Computed values

| compound | symmetry | case | theory | remark | calculated energy band gap [eV] |
|---|---|---|---|---|---|
| AlB4N5 | I-4 | +3% biaxial strain in the (001) plane | vdW-DF2 | - | 4.16 |
| AuNi5 | Cmmm | - | hybrid DFT (HSE06) | doubtful: the cell isn't fully relaxed | 0.00 |